Computed values

rock salt AlN with Li on 12.5% of the cation sites and P on 12.5% of the cation sites, stress-free, one quasi-random Al36Li6P6N48 cell; r2SCAN+rVV10; N effective coordination number: 5.2; mean interatomic distance from N to its bonded neighbors: 1.970 Å